crystal & space group & system & method & remark & result \\
\hline
Cu$_2$HfSSe$_2$ & P$\bar{1}$ & neutral antisite Cu on the Hf sublattice (Cu$_{\mathrm{Hf}}$), 24-atom cell, chemical potentials of the pure elements & HSE06 hybrid DFT & doubtful: it includes the strain energy of another functional's geometry & formation energy 5.96 eV \\
Mg$_8$Sb$_3$AsN$_2$ & Amm2 & - & PET-OMAD-S (machine-learned potential) & - & volume 18.8 Å³/atom \\
Sc$_6$As$_2$Te$_3$Se & C2/m & neutral antisite Se on the As sublattice (Se$_{\mathrm{As}}$), 36-atom supercell & DFT-LDA & - & density of states within about 0.4 eV of the Fermi level 0.543 states/eV per atom \\
Mn$_2$CrCo$_6$Ge$_3$ & C2/m & - & PET-OMat-S (machine-learned potential) & - & formation energy -0.15 eV/atom \\
SnGe3Se3Te & R3m & - & BEEF-vdW & doubtful: it includes the strain energy of another functional's geometry & formation energy -0.23 eV/atom \\
Sr2AuAl7 & P4mm & - & r2SCAN meta-GGA & - & lattice constant a 4.359 Å; lattice constant c 11.41 Å \\
Ba$_2$PtSi(11$\bar{2}$0) & R3m & t$_{film}$ = 6.5 Å & r2SCAN+SOC & - & density of states within about 0.2 eV of the Fermi level 0.997 states/eV per atom \\
GaAlSb$_2$(100) & Pmn2$_1$ & t$_{film}$ = 8.7 Å & HSEsol+SOC & - & calculated band gap 1.36 eV \\
LiTaCoAl(110) & F$\bar{4}$3m & t$_{film}$ = 4.2 Å & DFT-LDA & - & work function 3.43 eV \\
Hf2CoNi3Si4 & P-4m2 & Bi substituting for Si (next to 2 Co, 2 Ni and 1 Si), 12.5% Bi & PBEsol+DMFT & - & largest lasting moment of a d shell in the paramagnet 0.352 μB; largest instantaneous moment of a d shell 1.372 μB \\
MoRuNi & - & (010) film, about 8 Å thick (on the ordered crystal's own axes), with Co for the outermost Ni & HSE06 hybrid DFT & - & net magnetic moment 0.35 μB/atom \\
CaCuAs & P-62m & (10-10) surface, 17.5 Å film & r2SCAN meta-GGA & - & mean distance to the nearest neighbour 2.677 Å; distance between the film's outermost nuclei 16.81 Å; shortest distance between two atoms 2.526 Å \\